According to LDA, Cd2OS in I-42d has a mean atomic volume of 19.5 Å3/atom.

According to PET-OMat-S+D3(BJ) (machine-learned potential), BaFeO6I in P312 (remark: not the ground state; without LO-TO splitting) has a highest Γ-point phonon frequency of 663 cm^-1.

According to PET-OMat-S (machine-learned potential), La₃Sb₂S in P3̄m1 has an elastic stiffness constant C44 of 47.17 GPa, a ν (Hill average) of 0.274, a longitudinal acoustic velocity (polycrystalline average) of 4.053 km s⁻¹, a speed of sound (shear waves, polycrystal) of 2.261 km s⁻¹ and a θD from elastic constants of 236.9 K.

According to r2SCAN+SOC, BaCa₂Mg in C2/m has a density of states N(E) averaged over approximately EF ± 0.4 eV of 1.052 states/eV per atom.